DFT results

When the ledge along [011] on the (100)-oriented surface of cubic TiN in Fm-3m (unreconstructed single-layer step, vicinal (9 -1 1) surface, terrace width 13.4 Å, most stable edge termination in PBEsol at mid-range chemical potentials, lowest-coordinated atom 3-fold N, excess of 0.5 N atoms per period relative to bulk plus terraces) is calculated with PBEsol (remark: such dipoles came out smaller than the few measured ones), the step dipole per period along the edge (positive values lower the work function) is -0.608 D.
When the surface reaction CCHCHCHC_ads → CCHCHCC_ads + H_ads on single-crystal Rh(211) is calculated with harmonic transition-state theory on optB88-vdW//rev-vdW-DF2 (remark: the same calculation in rev-vdW-DF2 missed its lab check on barriers), the log10 k_f(200 °C) in s⁻¹ is 2.6, the log10 k_f(300 °C) in s⁻¹ is 4.5, the log10 k_f(400 °C) in s⁻¹ is 5.9 and the log10 k_b (s⁻¹ per site, unit coverages) at 300 °C is 7.5.